DFT results

Calculations on wurtzite AlP in P6$_{3}$mc, no. 186 with PBE0@PBE yield a calculated E$_{g}$ of 3.33 eV. In the lab, AlP (F-43m) shows a band gap of 2.45 eV (300 K).
Calculations on MoNbTaP$_{3}$ in Amm2, no. 38 (-1% strain applied along the [100] axis) with r2SCAN yield a volume of 15.3 Å^3/atom.